Computed values

Pt5Ni4Co (space group P4/mmm), +5.4% shear strain between [110] and [001]
functional: r²SCAN
total magnetic moment per atom: 0.73 μB/atom

tetragonal TiNi4Al5 (space group P4/mmm), ε_biax = +2% in the (001) plane
functional: optB88-vdW
average DOS within approximately ±0.2 eV of the Fermi level: 0.489 states/eV per atom

trigonal Sr2SeI2 (space group P-3m1)
functional: r2SCAN+rVV10
cell volume per atom: 38.8 Å³/atom

trigonal CuZnScO3 (space group P3m1)
functional: r2SCAN+D3(BJ)
electron effective mass m*: 0.28 m₀

tetragonal CrPd9Ag2 (space group P4/mmm), spin polarization neglected
functional: TPSS
remark: doubtful: it includes the strain energy of another functional's geometry
energy difference ΔE relative to the ferromagnetically initialised solution: 736.7 meV per Cr atom

monoclinic Zr2TaTe6 (space group C2/m), +3% [100]/[010] shear strain
functional: rev-vdW-DF2
calculated band gap E_g: 0.00 eV

Sn2Te2Se (space group Cmc21)
functional: HSE
calculated band gap E_g: 0.00 eV

FeCo2Ni2 (space group R3m), +0.75% biaxial strain in the (0001) plane
functional: MEAM (force field)
strain energy: 1.369 meV atom⁻¹
mean in-plane stress (negative in compression): 2.567 GPa